First-principles data

- LiO3Ru (R-3c), substitutional Na impurity at the Li site, substitution level 1/8: r2SCAN (remark: doubtful: a missing or small moment may come from starting with too little spin, or none) density of states within about 0.4 eV of the Fermi level 0.613 states/eV per atom
- S4Te2VZr2 (Cm), neutral interstitial Li atom, supercell size: 27 atoms: r2SCAN+D3(BJ) density of states within about 0.4 eV of the Fermi level 0.316 states/eV per atom, spin polarisation near the Fermi level 61.10 %, net spin moment of the cell 5.003 μB, largest spin moment on one atom 1.649 μB
- CaFeIrP2 (I-4m2), substitutional Sb impurity at the P site, substitution level 1/10: optPBE-vdW density of states within about 0.4 eV of the Fermi level 0.455 states/eV per atom
- BaInZn (C2/m), neutral In self-interstitial, supercell size: 24 atoms: HSE06 density of states within about 0.4 eV of the Fermi level 0.447 states/eV per atom
- AlGe2MgY (P3m1), substitutional Cu impurity at the Ge site (next to 1 Al, 3 Mg and 3 Y), substitution level 1/12: r2SCAN+rVV10 density of states within about 0.4 eV of the Fermi level 0.237 states/eV per atom
- CoNb2Se6 (C2/m): LDA density of states within about 0.4 eV of the Fermi level 0.738 states/eV per atom
- AlRu2Sc8 (Cm), substitutional Y impurity at the Sc site (5-fold site), substitution level 1/24: HSE06 density of states within about 0.4 eV of the Fermi level 0.525 states/eV per atom
- AgCl6Cs2Pb (I4/m): HSE12s density of states within about 0.4 eV of the Fermi level 0.149 states/eV per atom
- SnTa3 (Pm-3n), substitutional Co impurity at the Sn site, 6.25% Co-doped: HSE12 density of states within about 0.4 eV of the Fermi level 0.665 states/eV per atom
- Fe3Sn4 (C2/m): HSE06 density of states within about 0.4 eV of the Fermi level 0.309 states/eV per atom, largest spin moment on one atom 2.806 μB
- Co7Ag (Cm): r2SCAN density of states within about 0.4 eV of the Fermi level 0.789 states/eV per atom, spin polarisation near the Fermi level -65.99 %, largest spin moment on one atom 1.936 μB
- Co2AuSn4 (R-3m), Ni substituting for Co, 1 in 8: rMS-RPBEl density of states within about 0.4 eV of the Fermi level 0.514 states/eV per atom